DFT results

formula; space group; method; remark; energy of mixing from NaZnH3 and NaHgH3 in the Pm-3m structure [meV/atom]
Na2ZnHgH6; Fm-3m; WC; doubtful: the cell and its end members may not have kept one structure; 12.04